{"compound": "In₃AlSb₄", "space_group": "P-43m, no. 215", "system": "CB electrons", "method": "r2SCAN + SOC", "remark": "The undoped crystal's own electrons and holes change the coefficient by 10 μV/K or more up to 10¹⁸ per cm³ at 900 K, and the second set's often at heavier doping and lower temperature too. Those values hang on the gap, and on giving electrons and holes the same relaxation time. r2SCAN usually makes a gap too narrow. HSE06 gives these bands a gap of 0.60 eV", "highest power factor over relaxation time (with a coefficient of at least 100 microvolt per K, 300 K) [×10¹⁰ W/(m K² s)]": 0.68, "highest power factor over relaxation time (with a coefficient of at least 100 microvolt per K, 600 K) [×10¹⁰ W/(m K² s)]": 23}